formula  space group  case  functional  remark  result
the reaction MoI2* → MoI* + I* on Mo(110)  -  -  rev-vdW-DF2  this method puts whole depositions too far uphill; a bond is so stretched that an adsorbate may be little more than its pieces  reaction energy E_rxn, non-interacting separate adsorbates -0.07 eV
α-cristobalite SiO₂(101) surface with a single-silanol density of 4.9 nm⁻²  -  reaction O-SiH3* + H2O → O-SiH2(OH)* + H2 (co-reactant's ligand exchange; following O-H* + SiH3(NiPr2) → O-SiH3* + HNiPr2; the grafted Si is bonded to one O of the surface), lateral cell area of 1.63 nm²  HSE06-D3(BJ)//r2SCAN+rVV10  not checked against measurements  adsorption energy before reaction (negative if bound) -0.70 eV; E_rxn (separated products vs. separated reactants) -1.21 eV; reaction energy for the lowest-energy site found, between separated reactants and separated products -1.27 eV; energy of reaction from isolated reactants to adsorbed products, before any product desorbs -1.32 eV; energy of desorption of the gaseous product 0.11 eV
gaseous Ru(PH3)  -  name: (phosphine)ruthenium  PBE0-D3(BJ)//ωB97X-D3(BJ)  not checked against measurements; a species has a lower, rearranged form; a ground state's spin is unsure  adiabatic electron affinity (AEA) 0.69 eV
Fe(OH)₂ → Fe(OH) + OH (gas phase)  -  -  PBE0-D3(BJ)//ωB97X-D3(BJ)  not checked against measurements; a ground state's spin is unsure  bond strength (BDE, 0 K) 4.44 eV
the transition state of the gas-phase reaction C6H5NH2 + cyclo[CH2SiH2CH2SiH2] → C6H5NHSiH2CH2SiH2CH3  -  singlet path; second reactant: a molecular model of a carbosilane ring of two Si; surface modeled: a low-k organosilicate  ωB97X-D3(BJ)  -  breaking H–N bond length 1.07 Å; bond order (Mayer) of the H–N bond undergoing cleavage 0.75; breaking Si–C bond length 2.55 Å; bond order (Mayer) of the Si–C bond undergoing cleavage 0.42; forming H–C bond length 1.88 Å; Mayer bond order (MBO) of the H–C bond being formed 0.25
pair of neutral Zr and Pt atoms in vacuum  -  classical trajectories on the repulsive branch of the lowest potential curve found, at the stated c.m. energy  scalar-relativistic ωB97M-V  not checked against measurements  transport cross section at 100 eV 4.92 Å²; transport cross section at 300 eV 3.32 Å²; transport cross section at 1000 eV 1.96 Å²; transport cross section at 3000 eV 1.09 Å²
pair of neutral I and Hf atoms in vacuum  -  lowest potential curve found, separated-atom asymptote set to zero  scalar-relativistic PBE0  not checked against measurements  interaction potential at an internuclear distance of 0.4 Å 8287.5 eV; interaction potential at an internuclear distance of 0.45 Å 5707.4 eV; interaction potential at an internuclear distance of 0.5 Å 4060.4 eV; interaction potential at an internuclear distance of 0.6 Å 2208.1 eV; interaction potential at an internuclear distance of 0.7 Å 1260.7 eV; interaction potential at an internuclear distance of 0.8 Å 745.0 eV
Al-for-Sn substitution in a freestanding 1T-phase SnS₂ monolayer  -  -  r2SCAN+rVV10  one charge is never the lowest in HSE06 (negative U); such values missed their lab check  donor level (1+/0) above E_v 0.77 eV; donor level (1+/0) below E_c 1.18 eV; ε(+1/0) vs. vacuum -6.34 eV; acceptor level (0/1-) above E_v 0.45 eV; acceptor level (0/1-) below E_c 1.51 eV; ε(0/-1) vs. vacuum -6.67 eV
3C-SiC  F-43m  La on Si's site, charge -1, no free-carrier scattering, 1e20 defects/cm³  r2SCAN + T-matrix and Boltzmann transport  this method missed its lab check on dopants that give free carriers; the defect's scattering is probably a little low; may not be converged in the phonon mesh  lattice thermal conductivity at 300 K with a boundary scattering length of 20 nm 29.8 W/m·K; lattice thermal conductivity at 300 K with a boundary scattering length of 100 nm 64.3 W/m·K; lattice thermal conductivity at 300 K with a boundary scattering length of 1000 nm 97.0 W/m·K
amorphous Ga-Zn-O with Ga:Zn = 1:5  -  H on metal at an O vacancy holding one H (charge -1; with two electrons trapped on metals)  LAK on r2SCAN geometries  such values missed their lab check, which had only other elements; a learned potential made the glass; some sites may ionize in a larger cell; most sites are probably less stable than at charge +1  mean abs(C_Q) for ²H over 6 sites 0.059 MHz; minimum magnitude of the ²H quadrupolar coupling constant C_Q over 6 sites 0.039 MHz; largest ²H NMR quadrupolar coupling magnitude C_Q in a set of 6 sites 0.099 MHz; SD (1σ) of abs(C_Q) for ²H over 6 sites 0.023 MHz
diamond cubic Si  Fd-3m  vacancy of Si, charge +1, spin 1/2, about D2d symmetry, nucleus: Si with 4 Si at 2.34 to 2.39 Å, 2.35 Å from the atom with the most spin, mean of 8 alike  DD-PBE0 on HSE06 geometries  the ground state is unsure; may not be the lowest state of this charge; not fully relaxed; not the lowest state that a search found; the isotropic part lacks core polarization  isotropic hyperfine interaction with the ²⁹Si nucleus -6.50 MHz; anisotropic part b of the silicon-29 hyperfine interaction (where A∥ = a + 2b) -2.58 MHz
gas-phase reaction SePhCl → SeCl + Ph  -  -  a collision-limit estimate on ωB97M(2)//PBE0-D3(BJ)  not checked against measurements  log10(k∞,max/s⁻¹) at 200 °C -16.4; log10(k∞,max/s⁻¹) at 300 °C -10.4; log10(k∞,max/s⁻¹) at 400 °C -6.1